Simulation summary

DFT-HSE06 gives a single germanium vacancy near the boundary between SiO2 and (110) Si0.75Ge0.25 pseudomorphically strained to silicon (2.9 Å into the Si0.75Ge0.25 from interface 1, at a site bonded to 1 Ge + 3 Si) (remark: one site in one model; one charge is only metastable; a nearby site is lower; a lower state of another sort isn't counted; not converged with the cell's size; this method missed its lab check) an optical (vertical) defect level for charge +1 → 0, referenced to the valence band edge of Si0.75Ge0.25 of -0.10 eV, a reorganisation energy released in charge state 0 after vertical charge transition from +1 of 0.14 eV and a mass-weighted displacement ΔQ between charge states +1 and 0 of 4.1 amu^½ Å.